| crystal | space group | case | method | remark | result |
|---|---|---|---|---|---|
| La₇P₅S | Cmcm | - | r2SCAN+rVV10 | - | energy above the convex hull 78 meV atom⁻¹; cohesive energy (E_coh) 5.62 eV per atom; electronic DOS g(EF) 0.43 per eV per atom; γ_band 13.1 mJ/(mol K²); density 5.26 g/cm^3 |
| Be₂Nb₂O₇–4H-SiC interface | - | - | r2SCAN | a learned potential made the glass | dielectric layer mass density 3.436 g/cm^3; electronic dielectric constant of the gate insulator 3.436 |
| Sc₄Rh | I4/m | - | r2SCAN | The state that began with all its spins parallel has lost its moments, and lies 15 meV per spin above this order in r2SCAN, which is far more than parallel spins do in the model. So its spins don't follow the model, and none of these values can be relied on | speed of the fastest magnons 25 km s⁻¹ |
| YSc₃O₆ | Ia3̄ | Scᵢ defect, in the growth limit that most favours this defect | r2SCAN with HSE06 band edges | further charges may be stable | formation energy with the Fermi level at midgap -2.35 eV |
| LiPdIrF6 | P-31c | 193Ir Mössbauer spectrum | r2SCAN | - | quadrupolar splitting for Ir -0.78 mm/s; principal EFG component Vzz at the Ir site -5.06 ×10²¹ V/m²; electric field gradient asymmetry η at the iridium nucleus 0.00 |
| CdAsP | I212121 | - | r2SCAN | - | root-mean-square displacement of Cd along one axis at 298 K 0.124 Å; root-mean-square displacement of As along one axis at 298 K 0.094 Å; root-mean-square displacement of P along one axis at 298 K 0.095 Å |
| Ti₁₂AgIn₃ | P4/mmm | - | r2SCAN with spin–orbit coupling | - | silver orbital moment m_orb for S ∥ c 0.011 μB; m_orb(Ag) for M ∥ a 0.010 μB |
| V₂Fe₃Ge | P6₃/mmc | - | r2SCAN with spin–orbit coupling | - | iron orbital moment m_orb for S ∥ c 0.044 μB; m_orb(Fe) for M ∥ a 0.046 μB |